First-principles data

Im-3m Li(110) on I-42d CuGaTe2(110) / r2SCAN+rVV10 / shortest distance across the interface: 2.42 Å / interface dipole: -0.840 eV
SiC(111)B (F$\bar{4}$3m)/hexagonal GaN(0001)A interface, fit 2 / r2SCAN+rVV10 / separation work: 6.59 J/m2 / shortest distance across the interface: 1.94 Å / interface dipole: 0.194 eV
cubic GaAs(100)/tetragonal Ba$_{4}$Sb$_{2}$O(001) heterojunction / r2SCAN+rVV10 with HSE06 band edges / E$_{v}$(GaAs) - E$_{v}$(Ba$_{4}$Sb$_{2}$O): -0.197 eV / E$_{c}$(GaAs) - E$_{c}$(Ba$_{4}$Sb$_{2}$O): 0.153 eV
tetragonal CaHCl(001)/hexagonal MoS$_{2}$(0001) heterojunction / r2SCAN+rVV10 with HSE06 band edges / E$_{v}$(CaHCl) - E$_{v}$(MoS$_{2}$): -1.39 eV / E$_{c}$(CaHCl) - E$_{c}$(MoS$_{2}$): 2.08 eV